Calculated properties

| Compound | Space group | Case | lab value | Theory | Result |
|---|---|---|---|---|---|
| Be3ZnPo4 | P-43m | - | - | r2SCAN meta-GGA | r2SCAN high-frequency relative permittivity 8.99 |
| Co2Ga2Rh3Te8 | P-3m1 | - | - | r2SCAN+rVV10 | site magnetic moment (max.) 1.69 μB; μ_0M 0.00 T; absolute DOS spin polarization at E_F 0.00 %; ferromagnetic stabilization energy relative to the lowest competing magnetic order -50 meV per magnetic atom |
| Pt3InGe5 | Imm2 | - | - | r2SCAN meta-GGA | bulk modulus B 125 GPa |
| Co2IrPt | Pmma | - | - | r2SCAN meta-GGA | computed energy band gap 0.00 eV |
| Fe3B4 | Immm | - | - | r2SCAN meta-GGA | formation enthalpy -0.15 eV atom⁻¹ |
| KTaSeS | P63mc | no spin | - | r2SCAN+rVV10 | formation enthalpy -1.22 eV atom⁻¹ |
| antiperovskite Ca3SnO | Pm-3m | - | - | HSE06 hybrid DFT | computed energy band gap 0.35 eV |
| YB2C2 | P4/mbm | rich: C | - | r2SCAN meta-GGA | γ of the most easily formed face in its most favorable termination at the carbon-rich extreme 1.44 J m⁻² |
| Ta | Cmmm | - | Ta (Im-3m): mean surface energy = 2.5 J/m² (at the melting point) | r2SCAN meta-GGA | Wulff-averaged surface energy 2.70 J m⁻²; relative area of the most exposed facet family in the Wulff construction 16 %; degree of flatness of the equilibrium particle shape 1.02; elongation of the equilibrium crystal habit 1.02; sphericity of the Wulff shape 0.97; formation energy of a 5 nm nanoparticle 0.406 eV atom⁻¹ |
| KNbTeO6 | Ima2 | - | - | HSE06 hybrid DFT | computed energy band gap 4.31 eV |
| Fe2Ti3O8 | P43212 | - | - | r2SCAN+U | bulk modulus B 127 GPa |
| HfTi2N3 | Immm | - | - | r2SCAN meta-GGA | average volume per atom 10.3 Å³ per atom |